Simulation summary

| formula | system | theory | remark | result |
|---|---|---|---|---|
| the gas-phase dissociative electron attachment e⁻ + CoCp(CO)(NH3) → CoCp(CO)⁻ + NH3 | - | B2GP-PLYP-D3(BJ)//ωB97X-D3(BJ) | not checked against measurements; a ground state's spin is unsure; spin-contaminated | thermodynamic threshold (T = 0 K) -0.51 eV |
| 4H-SiC | Ag at an interstitial site (Ag(i)), total magnetic moment 0 μB for q = +1 and 1 μB for q = 0 | HSE06 | one charge is never the lowest (negative U) | ΔQ (+1/0) 8.51 amu^½ Å; largest single-atom relaxation between charge states +1 and 0 0.78 Å |